DFT results

YAg$_2$KF$_6$ (space group #146) / HSE06 / theoretical band gap E$_g$: 4.25 eV